Q: What does PBE0@PBE give for cubic perovskite YAlO3 (space group Pm-3m)?
A: The theoretical bandgap energy is 5.4 eV.

Task: estimate the HSE06 result for ordered Al0.75In0.25P (space group P-43m) (P-43m order).
Answer: theoretical bandgap energy 2.5 eV

Task: estimate the GW (G0W0@PBE) result for magnesite (MgCO3) (space group R-3c).
Answer: theoretical bandgap energy 8.3 eV

Task: estimate the HSE06@PBE result for LiOH (space group P4/nmm).
Answer: theoretical bandgap energy 6.1 eV

Q: What does HSE06@PBE give for Pb2BiTaO6 (space group Fm-3m)?
A: The theoretical bandgap energy is 1.6 eV.

Q: What does r2SCAN give for C6Ta5Zr (space group P-3m1) (+2% uniaxial strain along [11-20])?
A: The theoretical bandgap energy is 0.0 eV.

Task: estimate the PBE result for Ga4C3 (space group R-3m).
Answer: theoretical bandgap energy 0.3 eV

Task: estimate the LAK result for AgCu3Ni2Sn2 (space group Pmm2) (+1.5% uniaxial strain along [100]).
Answer: theoretical bandgap energy 0.0 eV